First-principles data

At the HSE06 on r2SCAN geometries level, an O atom (bonded to 1 In, 2 Ga and 1 Zn; 2.69 Å from the defect) at an O vacancy holding two H (charge +2; as one H on metal and a hydroxyl; the missing O was bonded to 1 Ga and 3 Zn; nearest metals Zn at 1.8 Å, Zn at 1.9 Å, Ga at 2.2 Å, Zn at 2.9 Å and Ga at 3.3 Å) in amorphous In-Ga-Zn oxide (In:Ga:Zn = 1:3:2) (remark: such values missed their lab check; a learned potential made the glass; the sign means little, as η is near 1) shows a quadrupole coupling C_Q of ¹⁷O of -2.57 MHz.
At the ωB97M-V//r2SCAN+rVV10 level, the etch reaction MnCl2(s) + 2 CH3COOH(g) → Mn(CH3COO)2(g) + 2 HCl(g) of bulk MnCl2 [R-3m] (remark: only r2SCAN+rVV10 has a lab check's verdict) shows an overall reaction energy per atom removed of 2.73 eV.
According to harmonic transition-state theory on RPBE//rev-vdW-DF2, NH$_{3}$(ad) → NH$_{2}$(ad) + H(ad) on EtCp/Rh(211) (EtCp precoverage 1.7 × 10¹⁴ cm⁻²) (slab cell with a surface area of 1.78 nm²) has a log10 of the forward rate constant in s⁻¹ (200 °C) of 2.1, a log10 of the forward rate constant in s⁻¹ (300 °C) of 3.8, a log10 of the forward rate constant in s⁻¹ (400 °C) of 5.1 and a log10 of the backward rate constant in s⁻¹ (300 °C, per site at unit coverages) of 0.8.
According to DD-PBE0 on HSE06 geometries, a defect pair of a substitutional Y impurity at the Al site and a substitutional Mg impurity at the Al site in alpha-Al$_{2}$O$_{3}$ (charge 0, spin 1/2, about C1 symmetry, nucleus: Y with 8 O at 2.07 to 3.05 Å, part of the defect, 4.12 Å from the atom with the most spin) (remark: the isotropic part lacks core polarization) has an isotropic ⁸⁹Y hyperfine coupling a of -14.2 MHz and an axial ⁸⁹Y hyperfine coupling b (A∥ = a + 2b) of -4.07 MHz.
At the RPBE//rev-vdW-DF2 level, the reaction HF* → F* + H* on Si-terminated MnP-type RhSi(011) (axes b < a < c) precovered with 10.1 F per nm² (slab cell with a surface area of 1.58 nm²) (remark: the layer has a lower arrangement that the search missed; the surface itself rearranges; counts from the reactant's rearranged layer; the top may be too high, as its layer is in a higher form than the reactant's; may include a further rebuilding of the surface) shows an energy of the transition state less that on the clean surface, both relative to the gas of 0.37 eV.
At the r2SCAN+rVV10 level, a free-standing (110) slab of zinc blende (F-43m) ZnO, 10 cation layers thick (planes indexed in a 4.5 × 4.5 × 4.5 Å lattice, (2×2) surface mesh, loading of 3 HF/58 Å² on each face) (remark: not checked against measurements) shows an effective coordination number in cation layer 1 (counted from the surface, mean of both faces) of 4.3, an effective coordination number in cation layer 2 (counted from the surface, mean of both faces) of 4.0, an effective coordination number in cation layer 3 (counted from the surface, mean of both faces) of 4.0, an effective coordination number in cation layer 4 (counted from the surface, mean of both faces) of 4.0 and an effective coordination number in cation layer 5 (counted from the surface, mean of both faces) of 4.0.
According to hybrid DFT (HSE06), an O vacancy near the interface of nitrided SiO2 on Si0.75Ge0.25(110) strained to Si (at a depth of 3.4 Å in amorphous SiO$_{2}$ from interface 1, 2-fold coordinated by Si) (remark: one site in one model; this method missed its lab check) has an effective correlation energy U (charge +1) of -1.54 eV.
At the DFT (r2SCAN) level, HfO$_{2}$ [No. 29] (polar o-phase (b < c < a setting), uniaxial tensile stress along [001], lateral stresses relaxed) shows a transverse strain (along [100], at 9.4% tensile strain) of -1.1 %, a transverse strain (along [100], at 9.7% tensile strain) of -1.1 % and a transverse strain (along [100], at 10% tensile strain) of -1.0 %.
At the DFT (r2SCAN) level, a Zn atom (bonded to 4 O at 1.89 to 2.09 Å) in indium zinc oxide (amorphous, 1 In per 2 Zn) (no defects, quench #7) (remark: such values missed their lab check; a learned potential made the glass) shows a quadrupole coupling C_Q of ⁶⁷Zn of -28.6 MHz and a field-gradient asymmetry η of 0.77.
At the ωB97M-V/C-PCM//B3LYP-D4 level, the aqueous cleavage of the B-O bond of BF2-OSi(OH)3 (a cluster model of borosilicate glass) by F⁻ with NH4⁺ (associative reaction path, 1 M etchant as a preformed complex, 3 added explicit waters) (remark: this method missed its lab check; no saddle was found, so a constrained structure stands in for it; in ωB97M-V/SMD it lies below a neighboring minimum, so is no barrier from that side) shows a Gibbs energy of the first transition state relative to the separated reactants (B-O forms and 2 H transfers, 25 °C) of 6.1 kJ/mol.
At the hybrid DFT (HSE06) level, substitutional Ag in cubic diamond (C) (μ$_{tot}$(q = +1) = 2 μB, μ$_{tot}$(q = 0) = 3 μB) (remark: the spin is unsure) shows a mass-weighted displacement ΔQ between the charge states (+1/0) of 1.03 amu^½ Å and a largest displacement of an atom between the charge states (+1/0) of 0.08 Å.
According to r2SCAN+rVV10, a short-circuited Mo(110)/ZrO$_{2}$(001)/Mo(110) capacitor with a polar Pca2_1 film (8 cation planes thick, bcc Mo strained to fit the film, abrupt single-domain model, polarization counted from cubic fluorite, with 1 O removed for each outermost cation at its top interface, at the bottom electrode) (remark: this method missed its lab check; includes any change in the interface's bonding) has a change in the electron barrier on polarization switching (pointing away from the electrode minus toward it) of -0.11 eV and an effective screening length of -0.010 Å.
According to DFT-PBEsol, the band of the O-H stretch of weakly hydrogen-bonded OH bonded to Si (the higher in wavenumber of 2 such; one mode per cell) at the reacting site after the step O-Hf(C5H5)(OH)2* + H2O → O-Hf(OH)3* + CpH (earlier: HfCp(NMe2)3 binds at O-H and loses NMe2 as HNMe2, then H2O replaces the grafted group's NMe2 with OH, releasing HNMe2 (twice)) on α-cristobalite SiO2(101) with 4.9 single silanols per nm² (1.6 nm² cell) (remark: not checked against measurements; the product may have lower forms) has an infrared intensity (per cell, field normal to the surface) of 0.3 km/mol.
At the PBEsol ΔSCF on r2SCAN+rVV10 geometries level, a surface Ga atom (bonded to 3 N, and to S of the adsorbate; 0.1 Å below the adsorbate-free surface's top heavy atom) beside intact adsorbed EtSH on clean GaN(10$\bar{1}$0) surface (coverage 1.01 × 10¹⁴ cm⁻²) (remark: its lab check passed, but had no case like this; at best metastable, as a reacted form is lower) shows a core-level Ga 2p3/2 binding-energy shift (relative to the substrate's own line) of 0.35 eV.
At the harmonic transition-state theory on RPBE//rev-vdW-DF2 level, SiCl$_{3}$OCH$_{3}$* scission to SiCl$_{2}$OCH$_{3}$* + Cl* on Si-terminated ZrSi$_{2}$ (021) (axis convention c < a < b) (remark: the saddle is mainly another motion than the bond's breaking) shows a log10 of the backward rate constant in s⁻¹ (300 °C, per site at unit coverages) of -4.7 and a log10 of the reaction probability per collision from the gas (300 °C) of -14.3.
According to RPBE on r2SCAN geometries, Mn on Si's site in TiSi [Pnma] (rich limits set by the pure elements or spontaneous vacancies, ignoring other compounds) (remark: not checked against measurements) has a solution energy (Ti-rich, Mn from bulk Mn) of 0.32 eV and a solution energy (Si-rich, Mn from bulk Mn) of 1.80 eV.
At the optB86b-vdW level, an antiparallel bilayer of H-WTe2 on PtS2 in AbC AcA stacking (stacking sequence read from the bottom up, capital letters denote anions, lattice-matched by strain) (remark: not checked against measurements) shows a valence band maximum relative to the vacuum above of -4.871 eV and a conduction band minimum relative to the vacuum above of -4.198 eV.
At the harmonic transition-state theory on r2SCAN+rVV10//rev-vdW-DF2 level, the surface step ScI$_{3}$* + H* → ScI$_{2}$* + HI* on the Al/Sc-terminated Al$_{3}$Sc(111) surface at a preadsorbed H coverage of 10.3 nm⁻² (slab cell with a surface area of 1.16 nm²) (remark: the same calculation in rev-vdW-DF2 missed its lab check on clean surfaces' barriers; the path's real top is probably higher; only an estimate, as no saddle converged; may be too fast, as any rise to the separated fragments isn't counted) shows a log10 of the forward rate constant in s⁻¹ (200 °C, per site at unit coverages) of -12.5, a log10 of the forward rate constant in s⁻¹ (300 °C, per site at unit coverages) of -7.8 and a log10 of the forward rate constant in s⁻¹ (400 °C, per site at unit coverages) of -4.4.
At the ωB97M-V with measured sublimation enthalpies level, the reaction Al(C2H5)3(g) + 1/2 [NiCl2]2(g) → Ni(s) + Al(C2H5)Cl2(g) + C2H4(g) + C2H6(g) (remark: this method missed its lab check) shows a reaction enthalpy at 298 K of -2.68 eV.
According to r2SCAN on r2SCAN+rVV10 geometries, the reaction Si-N + HBr → Si-Br + H-N of one molecule with one Si-N bond in Si$_{40}$O$_{40}$N$_{18}$C$_{10}$H$_{14}$ model of amorphous SiOCN with 11 at.% hydrogen (site picked for a low transition state and a low product: 1.75 Å bond, attacked Si coordinated by 2 O and 2 N, leaving N coordinated by 3 Si at 125°, 126° to the bond) (remark: not checked against measurements; the glass is a bond-switching model) has an energy of the molecule beside the bond before it reacts (relative to the free gas and the empty glass) of -0.28 eV.
According to DLPNO-CCSD(T)/CBS//B3LYP-D4 plus ωB97M-V/SMD solvation, the aq. reaction producing Ge(OH)$_{2}$(OOH)(GeH$_{3}$) + GeH$_{3}$(OH) from H$_{2}$O$_{2}$ + Ge(OH)$_{2}$(GeH$_{3}$)(OGeH$_{3}$) (undissociated solutes at 1 mol L⁻¹ in pure water, no explicit solvent molecules) (remark: checked against only a few measurements) has a Gibbs energy of reaction at 25 °C of 9.6 kJ/mol.
According to HSE06 on r2SCAN+rVV10 geometries, the polar Pca2₁ phase of Hf$_{0.5}$Zr$_{0.5}$O$_{2}$ with 3.12 cat.% Zn and compensating vacancies on 1.56% of O sites ((111) film, 0% biaxial strain, one Zr$_{16}$Hf$_{15}$ZnO$_{63}$ SQS, lowest-barrier unconstrained switching path found, 32 f.u.) (remark: not checked against measurements) has a switching barrier of 38.0 meV per formula unit.
According to harmonic transition-state theory on rev-vdW-DF2, Pt–ring bond cleavage in Pt(cyclo[C(CH$_{2}$)CHCHCHCH])(CH$_{3}$)$_{3}$* on Pt(111) to give adsorbed Pt(CH$_{3}$)$_{3}$ and adsorbed cyclo[C(CH$_{2}$)CHCHCHCH] (remark: this method missed its lab check on barriers; an adsorbate's ring lies on the surface, and has nearly left its metal) has a log10 of the forward rate constant in s⁻¹ (200 °C) of 12.4, a log10 of the forward rate constant in s⁻¹ (300 °C) of 12.4 and a log10 of the forward rate constant in s⁻¹ (400 °C) of 12.5.
At the LAK on r2SCAN geometries level, a Zn atom (bonded to 4 O; 3.66 Å from the defect) at an O vacancy (charge +2; the missing O was bonded to 1 Ga and 3 Zn; nearest metals Zn at 2.0 Å, Zn at 2.1 Å, Zn at 2.1 Å, Ga at 2.5 Å and Zn at 3.2 Å) in amorphous InGaZnO_x (In/Ga/Zn molar ratio 1/3/6) (remark: such values missed their lab check; a learned potential made the glass) shows a quadrupole coupling C_Q of ⁶⁷Zn of 23.6 MHz.
At the DFT (r2SCAN) level, B at the Σ7 (111) twist grain boundary of fcc Cu (interstitial solute, areal density 0.86 nm⁻²) (remark: the solute changed the boundary's structure) shows a shortest B-Cu distance of 1.97 Å, a Bader charge of the B solute of -0.23 e and an expansion normal to the boundary, relative to the clean one of 0.04 Å.
According to DFT (r2SCAN), a Zn atom (neighbours O at 1.85, 1.87 and 2.02 Å; nearest metal Zn at 2.80 Å; 2.31 Å from the defect) at an O vacancy (charge +2; the missing O was bonded to 1 Ga and 3 Zn; nearest metals Ga at 2.1 Å, Zn at 2.3 Å, Zn at 2.4 Å, Zn at 2.5 Å and Zn at 3.2 Å) in gallium zinc oxide (amorphous, 1 Ga per 2 Zn) (remark: such values missed their lab check; a learned potential made the glass) has a quadrupole coupling C_Q of ⁶⁷Zn of 46.1 MHz and a field-gradient asymmetry η of 0.76.
At the harmonic transition-state theory on rev-vdW-DF2 level, acac elimination, SiCl$_{3}$OC(CH$_{3}$)(CHC(CH$_{3}$)(O))* → acac* + SiCl$_{3}$*, on Sc/Si-terminated ScSi(010) (c < a < b axis convention) (acac: acetylacetonate) (remark: this method missed its lab check on barriers; the path may rise further; it probably has a faster way to split; only an estimate, as no saddle converged) shows a log10 of the backward rate constant in s⁻¹ (300 °C, per site at unit coverages) of -4.6 and a log10 of the reaction probability per collision from the gas (300 °C) of 0.0.
According to r2SCAN ΔSCF, a defect pair of a substitutional Ga impurity at the Zr site and a substitutional Al impurity at the Zr site in monoclinic ZrO$_{2}$ [No. 14] (charge 0, atom: Ga with 5 O at 1.87 to 2.31 Å, part of the defect) (remark: such values missed their lab check, which had only other elements) has a core-level Ga 2p binding-energy shift (relative to Ga on Zr's site at charge -1) of 0.36 eV, an initial-state part of the Ga 2p shift (relative to Ga on Zr's site at charge -1) of 0.33 eV and a final-state (screening) part of the Ga 2p shift (relative to Ga on Zr's site at charge -1) of 0.03 eV.
At the DFT (r2SCAN) level, a substitutional Bi impurity at the Y site in Al$_{3}$YN$_{4}$ [No. 8] (ordered alloy) shows a Bader charge of the Bi atom (defect charge +2) of 1.85 e, a Bader charge of the Bi atom (defect charge +1) of 1.56 e, a Bader charge of the Bi atom (defect charge 0) of 1.38 e and a Bader charge of the Bi atom (defect charge -1) of 0.91 e.
According to HSE06-D3(BJ)//r2SCAN+rVV10, the etch step *Ti + *OH + HF(g) + NH3(g) → *Ti-F + H2O(g) + NH3(g) (HF turning OH into H2O, with NH3 as the proton's relay, with its F going to Ti) on hydroxylated tetragonal SrTiO$_{3}$(001), SrO-terminated, with 3.3 OH bridging two Sr and 3.3 lattice OH per nm² (1.21 nm² slab cell) (remark: not checked against measurements; a higher saddle may lie on the way; the saddle covers only a later part of the step; the surface is metastable, as it has a lower form) has an activation barrier (from the start of the path) of 1.21 eV and a transition-state energy (relative to the separated reactants) of -1.07 eV.
According to HSE06 on r2SCAN geometries, (211) cleavage of CaO [No. 225] (stepped cut, 6.78 × 8.30 Å cell) (remark: not checked against measurements) has a relaxed work of separation (both faces together, for the lowest structure found in r2SCAN) of 3.25 J/m².
At the LAK on r2SCAN geometries level, a Ga atom (bonded to 5 O; 3.03 Å from the defect) at an O vacancy holding two H (charge +2; as one H on metal and a hydroxyl; the missing O was bonded to 2 Ga and 1 Zn; nearest metals Ga at 1.8 Å, Ga at 1.9 Å, Zn at 2.6 Å, Ga at 2.9 Å and Ga at 3.7 Å) in amorphous InGaZnO_x (In/Ga/Zn molar ratio 1/4/1) (remark: such values missed their lab check; a learned potential made the glass) shows a quadrupole coupling C_Q of ⁷¹Ga of -7.7 MHz.